Computed values

intermetallic Ag₃Bi (Pmmn)
functional: LDA (VWN)
density of states N(E) averaged over approximately E_F ± 0.4 eV: 0.336 states/eV per atom